Computed values

The (112) face of Na₂MgIn₇ [#115] was studied in DFT (r2SCAN), where its specific surface energy equals 0.51 J/m2.
Within r²SCAN+rVV10, La₂PdS₅ [#2] is found to have a formation energy per atom of -1.58 eV/atom.
NiIr₂O₅ [#58] was studied in r²SCAN+U, where its density equals 10.35 g/cm3, its energy above the lowest-energy combination of other phases equals 146 meV/atom and its density of states at the Fermi level equals 0.35 per eV per atom.
Co₁₀GeB₃ [#225] was studied in DFT (r2SCAN), where its atomic volume equals 9.8 Å³/atom.